Simulation summary

## Fe₇Ni (Cmmm, #65), under biaxial strain of +2.4% in the (001) plane
vdW-DF-C09 results
net magnetic moment: 2.0 μB per atom

## Mn3VRh4 (Im-3m)
PBEsol results
calculated band gap: 0.0 eV